Calculated properties

## La_Hf–V_O defect pair at a 90° head-to-tail domain wall on the (011) plane of ferroelectric HfO2 (Pca21), a twin that exchanges b and c, by the operation (a,c,b), charge +1, defect at (0.5, 0, 0.5) and (0.25, -0.25, 0.75) of the non-polar parent's cell, 3-fold O site, one defect per 74 Å² of wall
r2SCAN+rVV10 results
shortest La bond length at the most stable site at the domain wall: 2.30 angstrom
Q_B(La), lowest-energy site at the wall: 2.13 e
shortest La bond length in the preferred domain: 2.18 angstrom
net atomic charge of La from Bader analysis, preferred domain: 2.11 e